{"compound": "dissociation of adsorbed AlHI2 into AlHI* and I* on Al-terminated θ-CuAl2(001)", "method": "harmonic transition-state theory on RPBE//rev-vdW-DF2", "log10 of the forward rate constant in s⁻¹ at 200 °C": 11.9, "log10 of the forward rate constant in s⁻¹ at 300 °C": 12.0, "log10 of the forward rate constant in s⁻¹ at 400 °C": 12.1, "lg(k_rev/s⁻¹) at 300 °C, site-normalised, unit coverages": 12.5, "log10 of the reactive sticking coefficient at 300 °C": 0.0}
{"compound": "W", "space_group": "Im-3m", "system": "(4 3 -1) surface, unreconstructed, vicinal to (110)", "method": "PBEsol", "remark": "not checked against measurements", "work function [eV]": 4.64}
{"compound": "a-InGaZnO (In:Ga:Zn = 2:1:2)", "system": "O atom (bonded to 2 In and 1 Ga; 2.59 Å from the defect) at interstitial H (charge -1; as a hydroxyl; nearest metals Zn at 2.6 Å, In at 2.7 Å, In at 2.7 Å, In at 2.8 Å and Zn at 3.0 Å)", "method": "HSE06 on r2SCAN geometries", "remark": "such values missed their lab check; a learned potential made the glass; metals trap two of the electrons, and in HSE06 such forms are almost never as stable as charge +1; includes a lasting rearrangement of the glass", "¹⁷O NMR quadrupolar coupling parameter C_Q [MHz]": 5.44}
{"compound": "gaseous GeHFCl", "system": "name: chlorofluorogermyl radical", "method": "r2SCAN-D4//ωB97X-D3(BJ)", "remark": "not checked against measurements", "ionization energy without geometry relaxation [eV]": 9.69, "adiabatic ionization energy (AIE) [eV]": 8.63, "vertical EA [eV]": 1.91, "adiabatic EA [eV]": 2.72, "VDE of the anion [eV]": 3.21}
{"compound": "anion dissociation (C3F6⁻ → CF3CFCF⁻ + F, gas phase)", "system": "parent molecule: hexafluoropropene", "method": "ωB97M-V//ωB97X-D3(BJ)", "remark": "not checked against measurements", "energy of dissociation at 0 K [eV]": 2.92}
{"compound": "initially clean amorphous HfO2 with 2.5 O atoms per nm² replaced by S", "system": "reaction O(surface) + H2S(g) → S(surface) + H2O(g), 1.20 nm² supercell", "method": "rev-vdW-DF2//r2SCAN+rVV10", "remark": "not checked against measurements; a rebuilt layer, which a real surface needn't reach; one patch of a glass that a learned potential made", "mean reaction energy between zero coverage and this coverage [eV]": -0.08, "mean energy of reaction for raising the coverage from 0.8 per nm² to this value [eV]": 0.04}
{"compound": "indium zinc oxide (amorphous, 1 In per 1 Zn)", "system": "O atom (neighbours In at 2.08 Å (which has 5 O), In at 2.11 Å (5 O), In at 2.28 Å (6 O), In at 2.49 Å (6 O)), no defects, quench #1, broadening = 1 eV, energy calibrated to expt. ZnO peak", "method": "LAK with a full core hole on r2SCAN geometries", "remark": "such values missed their lab check; a learned potential made the glass", "oxygen K-edge XAS onset (0.25 Mb cross-section threshold) [eV]": 531.21, "center of mass of the O K-edge XAS spectrum between 528 and 548 eV [eV]": 538.13, "O K-edge XAS peak position (1st of 4 peaks) [eV]": 532.8, "energy of the 2nd of 4 peaks in the O K-edge XANES [eV]": 534.8, "O K-edge XAS peak energy E_peak (3rd of 4) [eV]": 537.9, "energy of the 4th of 4 peaks in the oxygen K-edge X-ray absorption spectrum [eV]": 540.0}
{"compound": "bare m-ZrO2(-111) surface", "system": "ligand transfer O* + SF4 → O-SF3* + F*, which hands F to a top Zr atom (originally bonded to 6 O), 1.33 nm² supercell", "method": "ωB97M-V//r2SCAN+rVV10", "remark": "not checked against measurements", "binding energy of the reactant on the surface before reaction (negative if bound) [eV]": -0.83, "reaction energy referenced to the separated reactants [eV]": -1.88, "energy of reaction at the most stable site found, referenced to the separated reactants [eV]": -1.97}
{"compound": "Al2Ti", "space_group": "Cmmm", "system": "Al–Ti vacancy pair, cell chosen so that a < b", "method": "r2SCAN", "remark": "this method missed its lab check on diffusion in compounds; a lower path may exist; uses lower magnetic states in which it wasn't relaxed", "c-axis diffusion activation energy Q, E_f + Em, stoichiometric composition at 300 °C [eV]": 4.86}
{"compound": "LuRu", "space_group": "Pm-3m", "system": "no grain boundaries, completely diffuse surface scattering, orientation average", "method": "RPBE + a Boltzmann size-effect model", "remark": "not checked against measurements; its bulk resistivity comes from a calculation that missed its lab check", "resistivity at 295 K for a film thickness of 5 nm [uOhm cm]": 17.3, "resistivity at 295 K for a film thickness of 10 nm [uOhm cm]": 13.5, "resistivity at 295 K for a film thickness of 20 nm [uOhm cm]": 11.5, "resistivity at 295 K for a film thickness of 50 nm [uOhm cm]": 10.3}
{"compound": "Pt2Si", "space_group": "I4/mmm", "system": "silicon vacancy defect", "method": "RPBE + defect scattering theory", "remark": "not checked against measurements; spin-orbit coupling would change it", "Tr(Δρ0)/(3c) (c → 0) [μΩ cm per at.%]": 5.34}
{"compound": "amorphous SiO2 film surface with an areal OH density of 4.1/nm²", "system": "reaction O-H* + HfCp(NMe2)3 → O-Hf(C5H5)(NMe2)2* + HNMe2 (HfCp(NMe2)3 = (cyclopentadienyl)tris(dimethylamido)hafnium) at a full inhibitor layer of benzotriazole (bound by benzotriazole + OH* → C6H4N3* + H2O; 2.1 per nm²), 1.45 nm² supercell, gas pressure 10 Pa", "method": "transition-state theory on optB88-vdW//r2SCAN+rVV10", "remark": "not checked against measurements; from a constrained structure, not a true saddle; one patch of a glass that a learned potential made; the slab has a lower form; the top may be a constrained point on the way into the layer; with estimated vibrations", "activation energy of the reaction from the adsorbed state, from the local Arrhenius slope at 250 °C [eV]": 0.48, "decadic logarithm of the rate coefficient in s⁻¹ for reaction out of the adsorbed state at 250 °C": 7.5, "log10 of the rate constant of the reverse reaction in s⁻¹ at 250 °C": 4.3, "log10 of the reaction probability per impingement at T = 250 °C": -0.2}
{"compound": "B3 AlAs", "system": "copper interstitial, in the lowest-lying minimum on its diffusion path", "method": "PBEsol", "remark": "not checked against measurements", "diagonal component of the isotropic elastic dipole tensor, P11 = P22 = P33 (charge state +1, EF at VBM, positive for lattice expansion) [eV]": 2.4}
{"compound": "Ca single atom on pristine InSe monolayer, free-standing", "method": "RPBE on r2SCAN+rVV10 geometries", "remark": "the same calculation in r2SCAN+rVV10 missed its lab check", "maximum binding energy over all sites, relative to the free atom (positive = bound) [eV]": 2.66}
{"compound": "gaseous Rh(CO)4", "system": "name: tetracarbonylrhodium", "method": "ωB97M-V without VV10//ωB97X-D3(BJ)", "remark": "not checked against measurements", "static electronic polarizability (αxx + αyy + αzz)/3 [Å³]": 15.0}
{"compound": "gas-phase reaction Si(CH3)3(OCH3) + Si(OH)(OSiH3)3 → Si(CH3)3(OSi(OSiH3)3) + CH3OH", "system": "second reactant: a molecular model of a lone silanol; surface modeled: silica", "method": "r2SCAN-D4//ωB97X-D3(BJ)", "remark": "not checked against measurements", "heat of reaction ΔH at 298 K [kJ mol⁻¹]": -25.1}
{"compound": "polar orthorhombic (Pca21) Hf0.5Zr0.5O2 with Ca on 3.12% of the cation sites and compensating vacancies on 1.56% of the O sites", "system": "(111) film at +2% biaxial strain, one quasi-random Zr16Hf15CaO63 cell, single domain, axis 1 the long one and 3 along the polarization as counted from fluorite", "method": "r2SCAN", "remark": "not checked against measurements", "effective thin-film piezoelectric coefficient d33,f (substrate-clamped, along the surface normal) [pm/V]": -0.23}
{"compound": "HfZrO4", "space_group": "Pc", "system": "defect pair of hafnium-site aluminum and the hydrogen interstitial, polar orthorhombic phase, Hf and Zr in alternate (001) planes, charge 0, atom: O with 1 H at 0.98 Å, 1 Al at 1.97 Å, 1 Hf at 2.42 Å and 1 Zr at 2.43 Å, 1.0 Å from the defect", "method": "PBEsol ΔSCF on r2SCAN geometries", "remark": "such values missed their lab check", "O 1s binding energy shift with respect to the corresponding site in the pristine bulk [eV]": 1.63, "O 1s core-level shift with respect to the site-averaged pristine bulk value [eV]": 1.40}
{"compound": "RhCp(CO)2 adsorbed on Rh(111) precovered with 5.1 H per nm²", "system": "1.57 nm² cell", "method": "rev-vdW-DF2", "d_min(Rh_ads-Rh_surf) [Å]": 2.63, "shortest interfacial C–Rh bond, adsorbate C to surface Rh [Å]": 1.93, "maximum Rh–C bond distance in the adsorbate [Å]": 2.31, "maximum C–C bond distance in the adsorbate [Å]": 1.44, "d_C–O of the adsorbed species [Å]": 1.18}
{"compound": "F on O's site in amorphous In-Ga-Zn oxide (In:Ga:Zn = 2:1:1)", "system": "at an O site originally bonded to In at 2.10 Å, In at 2.17 Å, In at 2.19 Å, In at 2.38 Å", "method": "HISS", "remark": "a learned potential made the glass; not checked against measurements; one site in one model; the ion has left its site, so it's more like an interstitial near a neutral vacancy", "(+/-) level's depth below the conduction band minimum [eV]": -0.44}
{"compound": "reaction Ru(acac)2(CO)2(g) + 6 H2O(g) → Ru(s) + 12 CO(g) + 13 H2(g)", "system": "acac: acetylacetonate", "method": "optB88-vdW//rev-vdW-DF2", "remark": "this method missed its lab check, putting depositions too far uphill", "reaction energy from total electronic energies [eV]": 17.80, "Gibbs reaction energy at 200 °C, all gases at 1 bar each [eV]": 2.80, "Gibbs reaction energy at 300 °C, all gases at 1 bar each [eV]": 0.34, "Gibbs reaction energy at 400 °C, all gases at 1 bar each [eV]": -2.14}
{"compound": "a-InGaZnO (In:Ga:Zn = 3:1:1)", "system": "In atom (bonded to 6 O; to 5 O without the defect; 2.94 Å from the defect) at interstitial H (charge +1; as a hydroxyl; nearest metals In at 2.5 Å, In at 2.8 Å, In at 2.9 Å, In at 3.1 Å and In at 3.1 Å)", "method": "r2SCAN", "remark": "such values missed their lab check, which had only other elements; a learned potential made the glass", "C_Q (e²qQ/h) of ¹¹⁵In [MHz]": -352, "asymmetry parameter η of the electric field gradient tensor": 0.88}
{"compound": "amorphous In-Ga oxide (In:Ga = 1:2)", "system": "In atom (bonded to 5 O; 2.71 Å from the defect) at an O vacancy (charge +2; the missing O was bonded to 1 In and 2 Ga; nearest metals Ga at 1.8 Å, Ga at 2.2 Å, In at 2.7 Å, Ga at 3.5 Å and Ga at 3.5 Å)", "method": "HSE06 on r2SCAN geometries", "remark": "such values missed their lab check, which had only other elements; a learned potential made the glass; includes a lasting rearrangement of the glass", "C_Q (e²qQ/h) of ¹¹⁵In [MHz]": 363}
{"compound": "wurtzite BeO with 41.7% Mg on the cation sublattice", "system": "unstressed single-domain crystal, disorder represented by a single Be28Mg20O48 quasirandom cell", "method": "r2SCAN", "remark": "not checked against measurements", "piezoelectric stress constant e33 [C/m2]": 2.03, "piezoelectric stress constant e31 [C/m2]": -0.16, "piezoelectric stress constant e15 [C/m2]": -0.05, "e31,f [C/m2]": -1.16}